## m-zirconium oxide, -2.25% biaxial strain in the (010) plane
LDA results
remark: doubtful
mean nearest-neighbour distance: 2.039 angstrom
shortest Zr–X distance (X in the first shell): 2.008 angstrom

## rhombohedral SrTiNi2Sb2 in R3m
vdW-DF-cx results
enthalpy of formation: -0.60 eV per atom

## trigonal InGaAlAs3 in P3m1
SevenNet-l3i5 (machine-learned potential) results
B_0: 57 GPa

## rhombohedral ordered In0.25Ga0.75P in R3m, +2.4% uniaxial strain along [1-100]
LDA results
calculated minimum vertical band gap: 0.753 eV

## cubic rubidium lead triiodide
PET-MAD-S 1.6 (machine-learned potential) results
G_Hill: 6.55 GPa
Young's modulus (Voigt–Reuss–Hill average): 17.38 GPa
elastic stiffness c11: 38.91 GPa
elastic stiffness c12: 5.52 GPa
elastic stiffness c44: 3.09 GPa
Hill-averaged Poisson ratio: 0.326

## tetragonal Rb2Cr4O9 in P42/m
PBE+U results
lattice constant a: 5.820 angstrom
c: 14.77 angstrom

## monoclinic Nb3VO8 in P2/m
PBEsol results
DOS within ~0.4 eV of E_F: 0.507 states/eV per atom
spin polarization ratio near the Fermi energy: 31.81 %
largest on-site spin moment: 1.728 Bohr magnetons

## tetragonal Cd2SnCuO4 in P4mm
LDA+U results
calculated band gap E_g: 0.00 eV